compound	symmetry	case	theory	remark	result
α-AlF3(01-12) + 1 AlF3	-	added Al atom (originally bonded to 5 F) carrying 2 acac (the surface has 2 F fewer), 1.92 nm² cell	r2SCAN+rVV10	a state may be metastable	Bader charge of the Al atom 2.62 e; total Bader charge of the ligands -1.65 e; outward displacement of the Al atom 0.69 Å; length of the Al atom's shortest bond to the surface 1.76 Å; number of the Al atom's remaining bonds to the surface 2
trigonal tellurium	P3121, #152	Al at an interstitial site (Al_i)	r2SCAN+rVV10	-	Bader charge of the Al atom (defect charge +3) 1.94 e; Bader charge of the Al atom (defect charge +1) 1.95 e; Bader charge of the Al atom (defect charge 0) 1.95 e
F-terminated α-Al2O3(0001) (10.2 F/nm²)	-	top Al atom (originally bonded to 3 F and 3 O) carrying 3 NMe2 (the surface has 3 F fewer), in a rebuilt form of the surface, 1.37 nm² cell	r2SCAN+rVV10	a state may be metastable; the starting site has a lower form; the surface has many rebuilt forms, and lower ones may exist	Bader charge of the Al atom 2.53 e; total Bader charge of the ligands -2.38 e; outward displacement of the Al atom 0.15 Å; length of the Al atom's shortest bond to the surface 1.93 Å; number of the Al atom's remaining bonds to the surface 3
Al-substituted Ti site in an a-HfO2 layer stack contacted by Ti3AlC(001) electrodes	-	in the electrode's outer plane at interface 1, at a site bonded to 4 Al + 1 C + 1 O, 7.2×10¹³ per cm²	LAK	one site in one model	Bader charge of the Al atom 1.52 e
Al substituting for Ta in a stack of amorphous HfO2 sandwiched between TaN(001) electrodes, with 4.8 nm⁻² of excess O	-	in the electrode's outer plane at interface 1, at a site bonded to 5 N + 1 O, 8.0×10¹³ per cm²	LAK	one site in one model	Bader charge of the Al atom 2.54 e
hexagonal cadmium sulfide	-	Al replacing Cd (AlCd)	r2SCAN+rVV10	-	Bader charge of the Al atom (defect charge +1) 2.36 e
amorphous AlOF	-	top Al atom (originally bonded to 4 F and 2 O) carrying 2 CO, in a rebuilt form of the surface, 1.39 nm² cell	r2SCAN+rVV10	a state may be metastable; one site of one small amorphous model	Bader charge of the Al atom 2.60 e; total Bader charge of the ligands -0.11 e; outward displacement of the Al atom -0.11 Å; length of the Al atom's shortest bond to the surface 1.82 Å; number of the Al atom's remaining bonds to the surface 4
Al-substituted Ti site in an a-Al2O3 layer stack contacted by TiN(001) electrodes	-	in the electrode's outer plane at interface 1, at a site bonded to 5 N + 1 O, 8.6×10¹³ per cm²	hybrid DFT (HSE06)	one site in one model	Bader charge of the Al atom 2.53 e
free-standing monolayer phosphorene with an Al adatom	-	-	hybrid DFT (HSE06)	such sites, shapes and spins missed their lab check	Bader charge of the Al atom (charge 0) 1.99 e; net spin moment (charge -1) 0.0 μB; distance from the Al atom to its nearest neighbour, P (charge -1) 2.32 Å; Bader charge of the Al atom (charge -1) 2.03 e
zinc-blende indium antimonide	F-43m, #216	Al replacing In (AlIn)	r2SCAN+rVV10	-	Bader charge of the Al atom (defect charge 0) 1.77 e
Al substituting for Ti in a stack of amorphous SiO2 sandwiched between TiN(001) electrodes, with 1.7 nm⁻² of excess O	-	in the electrode's outer plane at interface 1, at a site bonded to 5 N, 8.6×10¹³ per cm²	DFT-PBEsol	one site in one model	Bader charge of the Al atom 2.44 e
rutile titanium dioxide	P42/mnm, #136	Al replacing Ti (AlTi)	DFT (r2SCAN)	-	Bader charge of the Al atom (defect charge -1) 2.60 e
α-tin monoxide	-	Al replacing Sn (AlSn)	r2SCAN+rVV10	-	Bader charge of the Al atom (defect charge +1) 2.51 e
α-As2Te3	C2/m	Al on As's site, on the 4i site with 6 Te neighbours at a mean 2.88 Å	r2SCAN+rVV10	-	Bader charge of the Al atom (defect charge 0) 1.97 e
Al replacing Ti in the TiN(001)/m-HfO2(010)/TiN(001) stack with 3.7 additional O per square nanometre	-	in the electrode's outer plane at interface 1, at a site bonded to 5 N + 1 O, 9.4×10¹³ per cm²	DFT-PBEsol	one site in one model	Bader charge of the Al atom 2.48 e
ferroelectric lithium tantalate	R3c, #161	Al replacing Ta (AlTa)	DFT (r2SCAN)	this charge state isn't settled	Bader charge of the Al atom (defect charge +3) 2.59 e; Bader charge of the Al atom (defect charge +2) 2.60 e; Bader charge of the Al atom (defect charge +1) 2.60 e; Bader charge of the Al atom (defect charge -2) 2.61 e